{"formula": "HfSnO4", "sg": "Cmmm", "case": "(010) surface, 13.6 Å film", "xc": "DFT-PBEsol", "surface energy per unit area [J/m2]": 1.2}
{"formula": "Heusler Ru2FeSn", "case": "(110) slab, 4.3 Å film", "xc": "SevenNet-l3i5 (machine-learned potential)", "surface energy per unit area [J/m2]": 1.3}